{"formula": "CdSnAsP", "sg": "I2_12_12_1", "case": "gap: HSE06, wavelength: 589, thickness: 500", "xc": "r2SCAN with spin-orbit coupling, by independent particles and with the shift to HSE06's gap, at long wavelengths", "long-wave refractive index by independent particles with spin-orbit coupling": 3.39, "long-wave birefringence by independent particles with spin-orbit coupling": 0.065}
{"formula": "Bi12TiO20", "sg": "I23", "case": "gap: HSE06, wavelength: 633, thickness: 500", "xc": "r2SCAN with spin-orbit coupling, by independent particles and with the shift to HSE06's gap, at long wavelengths", "long-wave refractive index by independent particles with spin-orbit coupling": 2.383, "long-wave birefringence by independent particles with spin-orbit coupling": 0.000}